crystal, space group, case, theory, remark, result
Cu₃TaS₃Te, R3m, applied [0001]–[11̄00] shear of +1.12%, GW (G0W0@HSE06), -, calculated direct band gap 3.315 eV
BaRu₂BGe₂, P4/mmm, -, PET-OMAD-S (machine-learned potential), -, single-crystal elastic constant C44 55.51 GPa; Hill-averaged Poisson ratio 0.181; longitudinal sound speed in the polycrystalline material 4.635 km/s; vt (polycrystal) 2.892 km/s; Debye temperature ΘD from the average sound velocity 364.7 K
CdZnS₂, P4̄m2, P = 1.5 GPa, Stillinger-Weber (force field), -, average volume per atom 21.7 Å³/atom
MgCdGe₂P₄, I4̄, -, hybrid DFT (HSE06), -, calculated direct band gap 2.207 eV
LaRu2RhB2, Cmmm, on the lattice of YRu2RhB2, DFT (r2SCAN), -, dimensionless electron–phonon coupling λel-ph 0.422; electronic mean free path at T = 300 K 6.527 nm
V₁₀InGa, C2/m, -, hybrid DFT (HSE06), -, average volume per atom 13.8 Å³/atom
In₂BaCl₂Br₂, C2/m, -, r2SCAN+rVV10, -, hole eff. mass (directional harmonic avg.) 1.094 mₑ; modulus of rigidity (Hill average) 4.65 GPa; Young's modulus (Voigt–Reuss–Hill average) 12.66 GPa; Hill-averaged Poisson ratio 0.361; longitudinal sound speed in the polycrystalline material 2.331 km/s
BaCu₂As₂, P4/nmm, in the unit cell of BaCu₂Sb₂, DFT (PBEsol), -, density of states N(E) averaged over approximately EF ± 0.2 eV 0.421 states/eV per atom
Ba₂Se₂S, Cmc2₁, -, hybrid DFT (HSE06), -, calculated band gap 2.55 eV
Mg₄ZnSSeTe₃, Cm, -, DFT (PBEsol), -, average volume per atom 28.4 Å³/atom
RbNaLiSb, R3m, -, PET-OMat-S (machine-learned potential), without LO-TO splitting, highest-frequency Γ mode without LO–TO splitting 279 cm-1
In₆PSb₅, C222, -, PBE0, -, calculated band gap 0.91 eV
Ta₄Pd₅Au, Cmmm, -, HSE12, -, average volume per atom 16.0 Å³/atom
Ba₂HfMnO₆, Fm3̄m, -, DFT (PBEsol), not the ground state; without LO-TO splitting, highest-frequency Γ mode without LO–TO splitting 756 cm-1
HfTe2, C2/m, -, MS2, -, density of states N(E) averaged over approximately EF ± 0.4 eV 0.258 states/eV per atom
CdIn2SiP4, I-42m, -, DFT (r2SCAN), -, hole eff. mass (directional harmonic avg.) 0.346 mₑ; maximum zone-centre vibrational frequency of the computational cell 454.5 cm-1
CaSnSi₂O₇, C2, -, DFT (r2SCAN), -, theoretical density 4.106 g cm⁻³; average nearest-neighbor distance 1.719 Å; unit-cell parameter a 6.824 Å; unit-cell edge length b 8.533 Å; c-axis lattice parameter 4.629 Å; angle β between the conventional lattice vectors a and c 101.1 °
Sc₂InAl₂N₅, R3m, -, DFT (r2SCAN), -, unit-cell parameter a 3.084 Å; c-axis lattice parameter 37.83 Å; theoretical density 5.254 g cm⁻³; average nearest-neighbor distance 2.160 Å
Al₂Ge, P6₃/mmc, -, PBEsol+D3, -, average volume per atom 22.0 Å³/atom
TiSi₂C₃, P3m1, P = 10 GPa, MACE-MPA-0 (machine-learned potential), -, average volume per atom 10.9 Å³/atom
CsK3Cl4, Cmmm, +4.5% biaxial strain in the (010) plane, M11, -, calculated band gap 10.30 eV
NaSr₂InI₂Br₄, P1, P = 2 GPa, DFT (PBEsol), -, average volume per atom 32.0 Å³/atom
TiRuIrSn, I4̄m2, -, LAK, -, density of states N(E) averaged over approximately EF ± 0.2 eV 0.304 states/eV per atom; average vF 5.911 10⁵ m/s
Li₂ZnCl₂Br₂, Cmmm, -, PBEsol+D3(BJ), -, electron band mass 0.46 mₑ
BaSr₂InO, P4/mmm, -, DFT (PBEsol), -, lowest optical-branch frequency at the BZ center (negative for an imaginary mode) 64.88 cm-1
LiBaAs, P6̄m2, -, PET-MAD-S 1.6 (machine-learned potential), -, average volume per atom 27.3 Å³/atom
WNi₂Au, P4/mmm, -, r2SCAN+rVV10, -, density of states N(E) averaged over approximately EF ± 0.2 eV 0.571 states/eV per atom; average vF 4.530 10⁵ m/s; direction-averaged Drude plasma frequency 5.956 eV; free-carrier plasma energy in the ab plane 6.212 eV; c-axis unscreened plasma energy 5.407 eV; direction-averaged ρλ 8.486 10⁻¹⁶ Ω m²
HfRhAs, F4̄3m, in the unit cell of TiRhAs, hybrid DFT (HSE06), -, calculated direct band gap 1.865 eV
Cd₄MgZnSe₅Te, Cm, -3% (001) biaxial strain, DFT (PBEsol), -, lowest optical-branch frequency at the BZ center (negative for an imaginary mode) 28.61 cm-1
TiPdIn, P6₃/mmc, -, hybrid DFT (HSE06), -, average volume per atom 17.2 Å³/atom
SiWCN, P3m1, -, OFR2, -, density of states N(E) averaged over approximately EF ± 0.2 eV 0.643 states/eV per atom; average vF 2.687 10⁵ m/s
InGaAl2Sb4, P-4m2, -, DFT (LDA), -, calculated band gap 0.29 eV